| crystal | functional | remark | log10 of the forward rate coefficient in s⁻¹ at 200 °C | log10 of the forward rate coefficient in s⁻¹ at 300 °C | log10 of the forward rate coefficient in s⁻¹ at 400 °C | common logarithm of the rate constant of the back reaction in s⁻¹ per site, at 300 °C and unit coverages |
|---|---|---|---|---|---|---|
| the reaction MoO(OH)* → Mo(OH)* + O* on Mo/N-terminated β-Mo2N(001) | harmonic transition-state theory on r²SCAN+rVV10//rev-vdW-DF2 | the same calculation in rev-vdW-DF2 missed its lab check on barriers | -7.1 | -3.4 | -0.8 | 8.4 |